Calculated properties

Within PET-OMAD-S (machine-learned potential), ordered In₀.₁₂₅Al₀.₈₇₅P₀.₂₅As₀.₇₅ [Pm, no. 6] is found to have an elastic Debye temperature of 360.6 K.

indium chromium gallium fluoride (InCrGaF₆) [C2, no. 5] was studied in r2SCAN, where its elastic Debye temperature equals 223.2 K.